DFT results

Compound  Space group  Case  Functional  Mean electron mass [electron masses]
Ca₄Mg₂As₂BiSb  Cm  -  LAK  0.33
sodium silver thallium fluoride (Na₂AgTlF₆)  R3  under biaxial strain of -1% in the (112̄0) plane  hybrid DFT (HSE06)  0.60
CS₂  Cmce  external pressure of 1.5 GPa  DFT-LDA  0.49
indium gallium tungsten oxide (InGaWO₆)  P3̄1c  -  rSCAN  1.45